Calculated properties

r2SCAN+D4 run on monoclinic C₇H₃IN₄ (#4), external pressure of 1.5 GPa finished: hole mass (harmonic mean over directions) = 1.580 m_e
vdW-DF2 run on rhombohedral Ga₂Al₅Sb₇ (gallium aluminum antimonide) (#160) finished: hole mass (harmonic mean over directions) = 0.091 m_e
vdW-DF3-opt2 run on tetragonal SnHgSe₂ (tin mercury selenide) (#122) (remark: doubtful: the gap is so narrow that the bands may be inverted) finished: hole mass (harmonic mean over directions) = 0.840 m_e
GLLB-SC run on AuInGeSe2S2 (C2), -1.6% uniaxial strain along [100] finished: hole mass (harmonic mean over directions) = 0.314 m_e
r2SCAN+D3(BJ) run on hexagonal BiTeF (#186) finished: hole mass (harmonic mean over directions) = 0.432 m_e, shear modulus (Hill average) = 10.45 GPa, Young's modulus (Hill average) = 28.43 GPa, elastic constant C11 = 78.06 GPa, elastic constant C12 = 28.75 GPa
GGA-PBEsol run on triclinic MgCdCoAs₂O₈ (#1), +1.6% biaxial strain in (001), no Poisson relaxation (remark: doubtful) finished: hole mass (harmonic mean over directions) = 5.318 m_e
r²SCAN run on Rb2CdGeSe4 (I-4), +1.5% shear strain between [100] and [001] finished: hole mass (harmonic mean over directions) = 0.805 m_e, energy relative to the unstrained cell = 0.210 meV/atom, shear stress = 0.146 GPa
GGA-PBEsol run on InAl3As3Sb (Amm2) finished: hole mass (harmonic mean over directions) = 0.158 m_e
TASK run on C2H8N4O3 (P21/c), at 1.5 GPa (remark: doubtful) finished: hole mass (harmonic mean over directions) = 3.748 m_e
GGA-PBEsol run on La3YLu2O9 (P3m1), -3% biaxial strain in the (10-10) plane, other dimensions held (remark: doubtful) finished: hole mass (harmonic mean over directions) = 3.192 m_e
AM05 run on rhombohedral Ga₃Al₂P₄As (#160) finished: hole mass (harmonic mean over directions) = 0.243 m_e
r²SCAN run on trigonal CsHgAlF₆ (cesium mercury aluminum fluoride) (#149) (remark: doubtful: two programs disagree under PBEsol) finished: hole mass (harmonic mean over directions) = 6.586 m_e